Computed values

## amorphous HfO2 with 6.7 OH per nm², Hf atom (in Cl2HHfO; bonded to O and 2 Cl, and to 2 O of the surface) of the adsorbed product of the step O-HfCl3* + H2O → O-HfCl2(OH)* + HCl (earlier: HfCl4 binds at O-H and loses Cl as HCl), coverage 0.84 per nm²
r2SCAN on r2SCAN+rVV10 geometries results
remark: one small patch, and a learned potential made the glass; the product may have lower forms
initial-state Bader charge of Hf (no core hole): 2.49 e
Bader charge on core-ionised Hf, counting the hole's positive charge: 2.59 e
Bader electrons gained by the adsorbate upon core-hole creation (overestimates the charge transfer): 0.43